When ullmannite-type NiSbSe is calculated with DFT (r2SCAN), the mean on-site interatomic force constant (IFC) for Ni is 120 N/m, the mean on-site interatomic force constant (IFC) for Sb is 132 N/m and the mean on-site interatomic force constant (IFC) for Se is 116 N/m.

We ran r2SCAN+rVV10 on MgMnSe2 in P-4m2 and found that its mean on-site interatomic force constant (IFC) for Mg is 99 N/m, its mean on-site interatomic force constant (IFC) for Mn is 104 N/m and its mean on-site interatomic force constant (IFC) for Se is 117 N/m.

We ran r2SCAN+rVV10 on TlBa₃US₆ in R-3c, no. 167 and found that its mean on-site interatomic force constant (IFC) for Tl is 33 N/m, its mean on-site interatomic force constant (IFC) for Ba is 64 N/m, its mean on-site interatomic force constant (IFC) for U is 270 N/m and its mean on-site interatomic force constant (IFC) for S is 81 N/m.

When YHg in Pm-3m, no. 221 is calculated with DFT (r2SCAN), the mean on-site interatomic force constant (IFC) for Y is 73 N/m and the mean on-site interatomic force constant (IFC) for Hg is 40 N/m.

We ran DFT (r2SCAN) on K₂Ni₃S₄ in Fddd, no. 70 and found that its mean on-site interatomic force constant (IFC) for K is 24 N/m, its mean on-site interatomic force constant (IFC) for Ni is 187 N/m and its mean on-site interatomic force constant (IFC) for S is 145 N/m.

We ran r2SCAN+rVV10 on C14H26CoO6 in P-1 and found that its mean on-site interatomic force constant (IFC) for Co is 206 N/m, its mean on-site interatomic force constant (IFC) for H is 227 N/m, its mean on-site interatomic force constant (IFC) for C is 803 N/m and its mean on-site interatomic force constant (IFC) for O is 438 N/m.

We ran r2SCAN+rVV10 on Cs₂SiS₃ in C2/m, no. 12 and found that its mean on-site interatomic force constant (IFC) for Cs is 29 N/m, its mean on-site interatomic force constant (IFC) for Si is 305 N/m and its mean on-site interatomic force constant (IFC) for S is 133 N/m.

When LaZnSn in P6₃/mmc, no. 194 is calculated with DFT (r2SCAN), the mean on-site interatomic force constant (IFC) for La is 96 N/m, the mean on-site interatomic force constant (IFC) for Zn is 75 N/m and the mean on-site interatomic force constant (IFC) for Sn is 102 N/m.

We ran r2SCAN+U on FeSbO₂F₂ in C2/c, no. 15 and found that its mean on-site interatomic force constant (IFC) for Fe is 272 N/m, its mean on-site interatomic force constant (IFC) for Sb is 279 N/m, its mean on-site interatomic force constant (IFC) for O is 203 N/m and its mean on-site interatomic force constant (IFC) for F is 109 N/m.

We ran DFT (r2SCAN) on CuScS₂ in Pnma, no. 62 and found that its mean on-site interatomic force constant (IFC) for Cu is 61 N/m, its mean on-site interatomic force constant (IFC) for Sc is 123 N/m and its mean on-site interatomic force constant (IFC) for S is 132 N/m.

When Nd2NiO4 in P42/ncm is calculated with r2SCAN+U, the mean on-site interatomic force constant (IFC) for Nd is 203 N/m, the mean on-site interatomic force constant (IFC) for Ni is 279 N/m and the mean on-site interatomic force constant (IFC) for O is 157 N/m.

We ran DFT (r2SCAN) on K₂PO₃F in Pnma, no. 62 and found that its mean on-site interatomic force constant (IFC) for K is 41 N/m, its mean on-site interatomic force constant (IFC) for P is 1050 N/m, its mean on-site interatomic force constant (IFC) for O is 341 N/m and its mean on-site interatomic force constant (IFC) for F is 165 N/m.

When Ca₃Cr₃N₅ in P-1, no. 2 is calculated with DFT (r2SCAN), the mean on-site interatomic force constant (IFC) for Ca is 109 N/m, the mean on-site interatomic force constant (IFC) for Cr is 319 N/m and the mean on-site interatomic force constant (IFC) for N is 175 N/m.

When CdBeS₂ in Pmc2₁, no. 26 is calculated with DFT (r2SCAN), the mean on-site interatomic force constant (IFC) for Cd is 107 N/m, the mean on-site interatomic force constant (IFC) for Be is 114 N/m and the mean on-site interatomic force constant (IFC) for S is 151 N/m.

We ran DFT (r2SCAN) on BaErCuS₃ in Cmcm, no. 63 and found that its mean on-site interatomic force constant (IFC) for Ba is 68 N/m, its mean on-site interatomic force constant (IFC) for Er is 138 N/m, its mean on-site interatomic force constant (IFC) for Cu is 62 N/m and its mean on-site interatomic force constant (IFC) for S is 111 N/m.

We ran r2SCAN+U on Li₂MnO₂ in P-3m1, no. 164 and found that its mean on-site interatomic force constant (IFC) for Li is 101 N/m, its mean on-site interatomic force constant (IFC) for Mn is 128 N/m and its mean on-site interatomic force constant (IFC) for O is 140 N/m.

When NH₄BAsO₄F in Cc, no. 9 is calculated with r2SCAN+rVV10, the mean on-site interatomic force constant (IFC) for N is 1048 N/m, the mean on-site interatomic force constant (IFC) for H is 262 N/m, the mean on-site interatomic force constant (IFC) for B is 513 N/m, the mean on-site interatomic force constant (IFC) for As is 813 N/m, the mean on-site interatomic force constant (IFC) for O is 337 N/m and the mean on-site interatomic force constant (IFC) for F is 216 N/m.

We ran DFT (r2SCAN) on Zn2Sn3O8 in C2/m and found that its mean on-site interatomic force constant (IFC) for Zn is 156 N/m, its mean on-site interatomic force constant (IFC) for Sn is 426 N/m and its mean on-site interatomic force constant (IFC) for O is 220 N/m.

When orthorhombic PdS2 in Pbca is calculated with r2SCAN+rVV10, the mean on-site interatomic force constant (IFC) for Pd is 193 N/m and the mean on-site interatomic force constant (IFC) for S is 187 N/m.

When AuAsO₂ in C2, no. 5 is calculated with r2SCAN+rVV10, the mean on-site interatomic force constant (IFC) for Au is 182 N/m, the mean on-site interatomic force constant (IFC) for As is 535 N/m and the mean on-site interatomic force constant (IFC) for O is 256 N/m.

When AgMgF₃ in Pnma, no. 62 is calculated with DFT (r2SCAN), the mean on-site interatomic force constant (IFC) for Ag is 53 N/m, the mean on-site interatomic force constant (IFC) for Mg is 195 N/m and the mean on-site interatomic force constant (IFC) for F is 101 N/m.

When W₆PCl₁₇ in C2, no. 5 is calculated with r2SCAN+U+rVV10, the mean on-site interatomic force constant (IFC) for W is 270 N/m, the mean on-site interatomic force constant (IFC) for P is 237 N/m and the mean on-site interatomic force constant (IFC) for Cl is 112 N/m.

When MgGa₂GeO₆ in C2/c, no. 15 is calculated with DFT (r2SCAN), the mean on-site interatomic force constant (IFC) for Mg is 110 N/m, the mean on-site interatomic force constant (IFC) for Ga is 347 N/m, the mean on-site interatomic force constant (IFC) for Ge is 588 N/m and the mean on-site interatomic force constant (IFC) for O is 261 N/m.

We ran DFT (r2SCAN) on Sr₂Ca₂P₂O in I4/mmm, no. 139 and found that its mean on-site interatomic force constant (IFC) for Sr is 67 N/m, its mean on-site interatomic force constant (IFC) for Ca is 118 N/m, its mean on-site interatomic force constant (IFC) for P is 76 N/m and its mean on-site interatomic force constant (IFC) for O is 131 N/m.

When Cs4CdSb2Cl12 in R-3m is calculated with r2SCAN+rVV10, the mean on-site interatomic force constant (IFC) for Cs is 19 N/m, the mean on-site interatomic force constant (IFC) for Cd is 102 N/m, the mean on-site interatomic force constant (IFC) for Sb is 159 N/m and the mean on-site interatomic force constant (IFC) for Cl is 49 N/m.

When MgBe2Te3 in Cc is calculated with r2SCAN+rVV10, the mean on-site interatomic force constant (IFC) for Mg is 93 N/m, the mean on-site interatomic force constant (IFC) for Be is 93 N/m and the mean on-site interatomic force constant (IFC) for Te is 125 N/m.

We ran DFT (r2SCAN) on BaCuP2O7 in P-1 and found that its mean on-site interatomic force constant (IFC) for Ba is 92 N/m, its mean on-site interatomic force constant (IFC) for Cu is 203 N/m, its mean on-site interatomic force constant (IFC) for P is 1000 N/m and its mean on-site interatomic force constant (IFC) for O is 349 N/m.

We ran DFT (r2SCAN) on YAl₂N₃ in Cmc2₁, no. 36 and found that its mean on-site interatomic force constant (IFC) for Y is 226 N/m, its mean on-site interatomic force constant (IFC) for Al is 339 N/m and its mean on-site interatomic force constant (IFC) for N is 280 N/m.

We ran DFT (r2SCAN) on CeRhAs in Pnma, no. 62 and found that its mean on-site interatomic force constant (IFC) for Ce is 100 N/m, its mean on-site interatomic force constant (IFC) for Rh is 106 N/m and its mean on-site interatomic force constant (IFC) for As is 143 N/m.

We ran r2SCAN+rVV10 on GaSiTe in R-3m and found that its mean on-site interatomic force constant (IFC) for Ga is 146 N/m, its mean on-site interatomic force constant (IFC) for Si is 192 N/m and its mean on-site interatomic force constant (IFC) for Te is 121 N/m.

We ran DFT (r2SCAN) on PtSi₂ in Pnnm, no. 58 and found that its mean on-site interatomic force constant (IFC) for Pt is 205 N/m and its mean on-site interatomic force constant (IFC) for Si is 161 N/m.

When thiospinel CoRh₂S₄ is calculated with DFT (r2SCAN), the mean on-site interatomic force constant (IFC) for Co is 135 N/m, the mean on-site interatomic force constant (IFC) for Rh is 264 N/m and the mean on-site interatomic force constant (IFC) for S is 178 N/m.